DFT results

* B2 plutonium monotelluride: LDA formation energy from the elements -0.94 eV per atom